crystal  space group  case  functional  remark  result
ordered In0.25Al0.75Sb0.25As0.75  P3m1, No. 156  -1.5% biaxial strain in the (10-10) plane  optB88-vdW  -  strain-induced change in total energy 4.561 meV/atom; direction-averaged in-plane stress σip (positive for tension) -1.857 GPa
Al4GaInP2As4  Cm, No. 8  +1% biaxial strain in the (100) plane  DFT (PBEsol)  -  lowest optical phonon frequency at Γ (imaginary shown as negative) 64.81 1/cm; relative permittivity εr (electronic contribution, averaged over directions) 10.26; polarization-averaged long-wavelength refractive index 3.203
CaF2-type cobalt disilicide  -  -1% biaxial strain in the (001) plane  DFT-LDA  -  calculated E_gap 0.00 eV
lead diselenide  Pa-3, No. 205  +2.4% biaxial strain in the (111) plane, other dimensions held  GFN1-xTB (tight binding)  -  strain-induced change in total energy 14.64 meV/atom; direction-averaged in-plane stress σip (positive for tension) 3.443 GPa
Au3V  P4/mmm, No. 123  -  HSE06 hybrid DFT  not the ground state; doubtful  ΘD (elastic) 213.4 K
Hf5Au  P4/mmm  -  vdW-DF3-opt1  without LO-TO splitting  highest Γ-point phonon frequency 144 1/cm
PdWTiHf  P4mm, No. 99  -  r2SCAN meta-GGA  -  mean density of states in a window of roughly ±0.2 eV centred on EF 0.642 states/eV per atom; mean Fermi speed 4.262 10⁵ m/s; polarization-averaged intraband plasma energy 4.719 eV; basal-plane Drude plasma energy ħω_p 5.157 eV; free-carrier plasma energy in the c direction 3.690 eV; direction-averaged resistivity scaling figure of merit (ρ0λ) 11.29 10⁻¹⁶ Ω m²
Mn3Al2Hf  P4/mmm, No. 123  -  DFT-LDA  doubtful: it relaxed to a cell whose proportions differ from the given one's by over 8%  cell volume per atom 13.1 Å3/atom
Mg2Si2Bi3Sb  C2, No. 5  -  SevenNet-l3i5 (machine-learned potential)  -  lowest optical phonon frequency at Γ (imaginary shown as negative) 31.92 1/cm
Ni3Ag2Co3  P3m1, No. 156  -  PET-OMat-S (machine-learned potential)  -  G_VRH 54.37 GPa; VRH Young's modulus 146.2 GPa; elastic constant C11 267.1 GPa; elastic constant C12 139.6 GPa; elastic constant C13 87.18 GPa; elastic constant C33 253.4 GPa
Al3CuRu2  Cmmm, No. 65  at 2.5 GPa  PET-OMAD-S (machine-learned potential)  without LO-TO splitting  highest Γ-point phonon frequency 399 1/cm
AgRh2La2  P2/m, No. 10  -2.4% biaxial strain in the (001) plane  vdW-DF  -  mean density of states in a window of roughly ±0.2 eV centred on EF 0.555 states/eV per atom
TiRb2Cl4Br2  I4/mmm, No. 139  -  MS0  doubtful: it includes the strain energy of another functional's geometry  ΔHf -1.89 eV per atom
Sn3PtSr  Fmm2, No. 42  -  HISS  -  cell volume per atom 25.8 Å3/atom
Nb3S2  I4/mmm, No. 139  -  r²SCAN+D3(BJ)  -  ΔHf -0.94 eV per atom
TiHf2Te3H6  Cm, No. 8  -  SCAN  doubtful: it includes the strain energy of another functional's geometry  ΔHf -0.51 eV per atom